amorphous HfO2 with 6.7 OH per nm², reaction [C6H6N]* + HfCpCl3 → Cl* + [C6H6N]Hf(C5H5)Cl2 (HfCpCl3 = trichloro(cyclopentadienyl)hafnium) at a full inhibitor layer of aniline (bound by aniline + OH* → C6H6N* + H2O; 4.2 per nm²), 1.19 nm² cell, gas at 10 Pa / transition-state theory on ωB97M-V//r2SCAN+rVV10 (remark: not checked against measurements; one patch of a glass that a learned potential made; with estimated vibrations) / log10 of the net turnover frequency in s⁻¹ at 150 °C, neglecting competing reactions: -9.0 / log10 of the net turnover frequency in s⁻¹ at 250 °C, neglecting competing reactions: -7.8 / log10 of the net turnover frequency in s⁻¹ at 350 °C, neglecting competing reactions: -7.0